Calculated properties

PBEsol ΔSCF on HSE06 geometries predicts that a Ge atom (bonded to 3 Ge at 2.49 to 2.50 Å; 3.9 Å from the defect's centre; 0.6 Å into the Ge from the interface) at interstitial H (charge -1; 2.6 Å into the amorphous GeO2 from the interface) in a stack of GeO2-on-germanium system with (001) substrate orientation (remark: atoms' shifts narrowly missed their lab check; one small model of the interface; atoms move off their sites; the H stays a proton, with its electrons on the stack's own atoms) has a Ge 2p core-level shift relative to the same atom in the defect-free structure of -1.43 eV, an initial-state component of the Ge 2p CLS vs. the same atom in the defect-free cell of -1.27 eV and a screening part of the defect-induced Ge 2p core-level shift (same atom, with vs. without the defect) of -0.16 eV. PBEsol ΔSCF on HSE06 geometries predicts that a Ge atom (bonded to 3 Si at 2.42 to 2.59 Å and 1 Ge at 2.43 Å; 3.6 Å from the defect's centre; 6.5 Å into the Si0.75Ge0.25 from the other interface) at a Si vacancy (charge -1; spin moment 1 μB; 8.9 Å into the Si0.75Ge0.25 from the interface) in a stack of SiO2/Si0.75Ge0.25(001) strained to Si (remark: atoms' shifts narrowly missed their lab check; one small model of the interface; the alloy is an ordered stand-in; the mean of any spin-split line) has a Ge 2p XPS peak shift towards higher binding energy from the mean peak position inside defect-free Si0.75Ge0.25 of -0.45 eV. HSE06 ΔSCF on r2SCAN geometries gives Ge on C's site next to interstitial C in C [Fd-3m] (charge -2, atom: Ge with 5 C at 1.80 to 2.05 Å, part of the defect) (remark: such values missed their lab check; one k-point can split like atoms by about 0.3 eV) a Ge 2p core-level binding energy shift relative to substitutional Ge on the C site in charge state 0 of -2.70 eV. HSE06 ΔSCF on r2SCAN geometries gives Ge on Ga's site next to Mg on Ga's site in wurtzite GaN [P63mc] (charge 0, atom: Ge with 4 N at 1.84 to 1.90 Å, part of the defect) (remark: such values missed their lab check) a Ge 2p core-level binding energy shift relative to substitutional Ge on the Ga site in charge state +1 of -0.50 eV. HSE06 ΔSCF on r2SCAN geometries predicts that the P-N pair (P_Ge–N_O) in α-quartz GeO2 [P3121] (charge 0, atom: Ge with 1 N at 1.76 Å and 3 O at 1.77 to 1.78 Å, 1.8 Å from the defect) (remark: such values missed their lab check) has a Ge 2p binding energy shift with respect to the pristine bulk of -0.65 eV. PBEsol ΔSCF on HSE06 geometries predicts that a Ge atom (bonded to 1 N at 1.92 Å and 3 Ge at 2.49 to 2.57 Å; bonded to the added N; 1.8 Å into the Ge from the interface) at a Ge dangling bond (backed by three Ge) with N in place of the Ge (charge -2; 1.2 Å into the Ge from the interface) in a stack of Al2O3-on-germanium system with (001) substrate orientation (remark: atoms' shifts narrowly missed their lab check; one small model of the interface) has a Ge 2p core-level shift relative to the same atom in the defect-free structure of -0.21 eV, an initial-state component of the Ge 2p CLS vs. the same atom in the defect-free cell of -0.08 eV and a screening part of the defect-induced Ge 2p core-level shift (same atom, with vs. without the defect) of -0.13 eV. PBEsol ΔSCF on r2SCAN geometries gives the vacancy-S pair (V_Ge–S_Ge) in diamond-cubic Ge [Fd-3m] (at the measured lattice, charge 0, atom: Ge with 3 Ge at 2.49 to 2.50 Å, 2.0 Å from the defect) (remark: such values missed their lab check; the ground state's spin is unsure; one k-point can split like atoms by about 0.3 eV) a Ge 2p binding energy shift with respect to the pristine bulk of -0.69 eV. PBEsol ΔSCF on HSE06 geometries predicts that a Ge atom (bonded to 4 Si at 2.40 to 2.60 Å; 2.2 Å from the defect's centre; 0.9 Å into the Si0.5Ge0.5 from the interface) at a Si vacancy (charge -2; 2.1 Å into the Si0.5Ge0.5 from the interface) in a stack of commensurately grown Si0.5Ge0.5 on the (001) surface of silicon (remark: atoms' shifts narrowly missed their lab check; one small model of the interface) has a Ge 2p XPS peak shift towards higher binding energy from the mean peak position inside defect-free Si0.5Ge0.5 of -0.72 eV, a germanium 2p chemical shift excluding final-state screening, referred to the average photoemission line inside the Si0.5Ge0.5 without the defect of -0.65 eV and a core-hole screening term in the germanium 2p photoemission shift from the mean line inside the Si0.5Ge0.5 before the defect is introduced of -0.07 eV.